Computed values

[PET-OMat, on slabs that it relaxed and DFT didn't] K2Si4O9 (space group P-3), face: (0 0 1): mean surface energy of the equilibrium shape, from slabs that a learned potential alone relaxed = 0.46 J/m², share of the equilibrium shape on its main form of face, from slabs that a learned potential alone relaxed = 68 %, flatness of the equilibrium shape, from slabs that a learned potential alone relaxed = 3.99, elongation of the equilibrium shape, from slabs that a learned potential alone relaxed = 1, sphericity of the equilibrium shape, from slabs that a learned potential alone relaxed = 0.67, share of the equilibrium shape on {001}, from slabs that a learned potential alone relaxed = 68 %
[PET-OMat, on slabs that it relaxed and DFT didn't] LiIrTe2 (space group P-3m1), face: (0 0 1): mean surface energy of the equilibrium shape, from slabs that a learned potential alone relaxed = 0.45 J/m², share of the equilibrium shape on its main form of face, from slabs that a learned potential alone relaxed = 38 %, flatness of the equilibrium shape, from slabs that a learned potential alone relaxed = 1.96, elongation of the equilibrium shape, from slabs that a learned potential alone relaxed = 1, sphericity of the equilibrium shape, from slabs that a learned potential alone relaxed = 0.85, share of the equilibrium shape on {001}, from slabs that a learned potential alone relaxed = 30 %
[PET-OMat, on slabs that it relaxed and DFT didn't] RbBiCo2O6 (space group R-3): mean surface energy of the equilibrium shape, from slabs that a learned potential alone relaxed = 0.48 J/m², share of the equilibrium shape on its main form of face, from slabs that a learned potential alone relaxed = 38 %, flatness of the equilibrium shape, from slabs that a learned potential alone relaxed = 1.94, elongation of the equilibrium shape, from slabs that a learned potential alone relaxed = 1, sphericity of the equilibrium shape, from slabs that a learned potential alone relaxed = 0.87
[PET-OMat, on slabs that it relaxed and DFT didn't] Ti2InB2 (space group P-6m2), face: (0 0 1): mean surface energy of the equilibrium shape, from slabs that a learned potential alone relaxed = 1.72 J/m², share of the equilibrium shape on its main form of face, from slabs that a learned potential alone relaxed = 32 %, flatness of the equilibrium shape, from slabs that a learned potential alone relaxed = 1.5, elongation of the equilibrium shape, from slabs that a learned potential alone relaxed = 1, sphericity of the equilibrium shape, from slabs that a learned potential alone relaxed = 0.92, share of the equilibrium shape on {001}, from slabs that a learned potential alone relaxed = 32 %
[PET-OMat, on slabs that it relaxed and DFT didn't] BaZnF4 (space group Cmc21): mean surface energy of the equilibrium shape, from slabs that a learned potential alone relaxed = 0.40 J/m², share of the equilibrium shape on its main form of face, from slabs that a learned potential alone relaxed = 36 %, flatness of the equilibrium shape, from slabs that a learned potential alone relaxed = 1.38, elongation of the equilibrium shape, from slabs that a learned potential alone relaxed = 1.25, sphericity of the equilibrium shape, from slabs that a learned potential alone relaxed = 0.90
[PET-OMat, on slabs that it relaxed and DFT didn't] Gd2Fe2I (space group P-6m2), face: (0 0 1): mean surface energy of the equilibrium shape, from slabs that a learned potential alone relaxed = 0.30 J/m², share of the equilibrium shape on its main form of face, from slabs that a learned potential alone relaxed = 57 %, flatness of the equilibrium shape, from slabs that a learned potential alone relaxed = 1.97, elongation of the equilibrium shape, from slabs that a learned potential alone relaxed = 1, sphericity of the equilibrium shape, from slabs that a learned potential alone relaxed = 0.86, share of the equilibrium shape on {001}, from slabs that a learned potential alone relaxed = 43 %
[PET-OMat, on slabs that it relaxed and DFT didn't] LaOSe (space group Cmce): mean surface energy of the equilibrium shape, from slabs that a learned potential alone relaxed = 0.47 J/m², share of the equilibrium shape on its main form of face, from slabs that a learned potential alone relaxed = 79 %, flatness of the equilibrium shape, from slabs that a learned potential alone relaxed = 1.44, elongation of the equilibrium shape, from slabs that a learned potential alone relaxed = 1.01, sphericity of the equilibrium shape, from slabs that a learned potential alone relaxed = 0.88
[PET-OMat, on slabs that it relaxed and DFT didn't] NaCl-type lanthanum monosulphide: mean surface energy of the equilibrium shape, from slabs that a learned potential alone relaxed = 0.52 J/m², share of the equilibrium shape on its main form of face, from slabs that a learned potential alone relaxed = 100 %, flatness of the equilibrium shape, from slabs that a learned potential alone relaxed = 1, elongation of the equilibrium shape, from slabs that a learned potential alone relaxed = 1, sphericity of the equilibrium shape, from slabs that a learned potential alone relaxed = 0.81
[PET-OMat, on slabs that it relaxed and DFT didn't] BaZrN2 (space group P4/nmm): mean surface energy of the equilibrium shape, from slabs that a learned potential alone relaxed = 0.74 J/m², share of the equilibrium shape on its main form of face, from slabs that a learned potential alone relaxed = 44 %, flatness of the equilibrium shape, from slabs that a learned potential alone relaxed = 1.75, elongation of the equilibrium shape, from slabs that a learned potential alone relaxed = 1, sphericity of the equilibrium shape, from slabs that a learned potential alone relaxed = 0.85
[PET-OMat, on slabs that it relaxed and DFT didn't] Ba2MgTeO6 (space group Fm-3m): mean surface energy of the equilibrium shape, from slabs that a learned potential alone relaxed = 0.99 J/m², share of the equilibrium shape on its main form of face, from slabs that a learned potential alone relaxed = 48 %, flatness of the equilibrium shape, from slabs that a learned potential alone relaxed = 1, elongation of the equilibrium shape, from slabs that a learned potential alone relaxed = 1, sphericity of the equilibrium shape, from slabs that a learned potential alone relaxed = 0.97
[PET-OMat, on slabs that it relaxed and DFT didn't] thallium(I) orthophosphate (space group P63): mean surface energy of the equilibrium shape, from slabs that a learned potential alone relaxed = 0.12 J/m², share of the equilibrium shape on its main form of face, from slabs that a learned potential alone relaxed = 69 %, flatness of the equilibrium shape, from slabs that a learned potential alone relaxed = 1, elongation of the equilibrium shape, from slabs that a learned potential alone relaxed = 2.06, sphericity of the equilibrium shape, from slabs that a learned potential alone relaxed = 0.86
[PET-OMat, on slabs that it relaxed and DFT didn't] Pt2GaPb2 (space group P-3m1): mean surface energy of the equilibrium shape, from slabs that a learned potential alone relaxed = 0.17 J/m², share of the equilibrium shape on its main form of face, from slabs that a learned potential alone relaxed = 81 %, flatness of the equilibrium shape, from slabs that a learned potential alone relaxed = 8.93, elongation of the equilibrium shape, from slabs that a learned potential alone relaxed = 1, sphericity of the equilibrium shape, from slabs that a learned potential alone relaxed = 0.46